Simulation summary

Q: What does r2SCAN+rVV10 give for a shorted Hf0.5Zr0.5O2-based FeCAP (Pca21 phase, (001) orientation) with CoSi2(001) electrodes terminated by silicon (8 cation planes thick, ordered alloy, fluorite-type CoSi2 strained to fit the film, abrupt single-domain model, polarization counted from cubic fluorite, with 1/2 O removed for each outermost cation at its top interface, polarized toward the top interface, planes counted from the interface that the polarization points away from) (remark: not checked against measurements; the electrode is strained by up to 5.1%)?
A: The average Bader charge of the cations in cation plane 7 is 2.66 e and the average Bader charge of the cations in cation plane 8 is 2.14 e.

Task: estimate the r2SCAN+rVV10 result for (0001)-oriented wurtzite Al0.86B0.14N between short-circuited titanium-terminated TiN(111) electrodes (8 cation planes, ordered alloy with zigzag chains of the minority cation, rock-salt TiN strained to the film, single domain, planes counted from the interface the polarization points away from) (remark: not checked against measurements; an interface reacted).
Answer: average Bader charge of the cations in cation plane 7 2.36 e and average Bader charge of the cations in cation plane 8 1.49 e